amorphous oxide with a metal composition of In:Ga:Zn = 4:2:3, O atom (neighbours Ga at 1.81 Å (which has 4 O), Zn at 1.90 Å (4 O), Zn at 1.91 Å (4 O); 3.33 Å from the defect) at an O vacancy holding one H (charge +1; as H on metal; the missing O was bonded to 3 In and 1 Zn; nearest metals In at 1.9 Å, Zn at 2.0 Å, In at 2.5 Å, In at 3.1 Å and Zn at 3.5 Å)
functional: r2SCAN meta-GGA
remark: such values missed their lab check; a learned potential made the glass
¹⁷O NMR quadrupolar coupling parameter C_Q: 4.67 MHz
quadrupolar asymmetry parameter ηQ: 0.80

isolated neutral Mg–Hg diatomic system, lowest electronic state found, head-on collision, by centre-of-mass energy
functional: scalar-relativistic PBE0
remark: not checked against measurements
distance of closest approach r0 at E = 1 eV: 2.303 Å
distance of closest approach r0 at E = 3 eV: 2.000 Å
distance of closest approach r0 at E = 10 eV: 1.653 Å
distance of closest approach r0 at E = 30 eV: 1.350 Å
distance of closest approach r0 at E = 100 eV: 1.052 Å
distance of closest approach r0 at E = 300 eV: 0.799 Å

the gas-phase dissociative ionization e⁻ + CH3CF3 → CF3 + CH3⁺ + 2 e⁻, parent molecule: 1,1,1-trifluoroethane
functional: CCSD(T)//ωB97X-D3(BJ)
thermodynamic threshold energy at 0 K: 14.18 eV

the gas-phase reaction CH3CH2OH + Si(OCH3)(OSiH3)3 → Si(OH)(OSiH3)3 + CH3CH2OCH3, second reactant: a molecular model of a methoxy group; surface modeled: silica
functional: ωB97X-D3(BJ)
length of the reacting H–O bond in the first reactant: 0.96 Å
Mayer's bond order for the reacting hydrogen-oxygen bond in the first-listed reactant: 0.98
C–O bond length (reacting bond, second reactant): 1.42 Å
BO_Mayer(C–O) of the reacting bond in reactant 2: 0.87
carbon partial charge in reactant 2 (Hirshfeld scheme): -0.02 e

gaseous SiHMeCl2, name: dichloro(methyl)silane
functional: r²SCAN-D4//ωB97X-D3(BJ)
remark: not checked against measurements
ionisation energy (vertical): 10.62 eV
IP_ad: 10.28 eV

polar orthorhombic (Pca21) Hf0.5Zr0.5O2, (111) film at -3% biaxial strain, one quasi-random Hf16Zr16O64 cell, single domain, axis 1 the long one and 3 along the polarization as counted from fluorite
functional: DFT-LDA
remark: not checked against measurements
elastic constant C11: 475 GPa
elastic constant C22: 427 GPa
elastic constant C33: 374 GPa
elastic constant C23: 147 GPa
elastic constant C13: 162 GPa
elastic constant C12: 214 GPa

dissociative electron ionisation of an isolated RuF(NH2) molecule into Ru(NH2)⁺, atomic fluorine and 2 outgoing electrons
functional: CCSD(T)//ωB97X-D3(BJ)
remark: not checked against measurements
thermodynamic threshold energy at 0 K: 12.39 eV

copper dialuminide (I4/mcm, No. 140), Al_Cu antisite paired with an Cu interstitial, lowest such form found
functional: PBEsol + dilute-defect thermodynamics with r²SCAN vibrations
remark: not checked against measurements
log₁₀ of the thermal-equilibrium defect concentration per lattice site at 400 °C at exact stoichiometry: -9.0
log10 of the equilibrium defect site fraction (per lattice site) at 400 °C, 0.2 at.% Al excess: -8.4
log10 of the equilibrium defect site fraction (per lattice site) at 400 °C, 0.2 at.% Cu excess: -9.7